Computed values

Formula	Space group	Method	Remark	Highest zone-center phonon [cm⁻¹]
AgWO3	Pm-3m	DFT (PBEsol)	without LO-TO splitting	632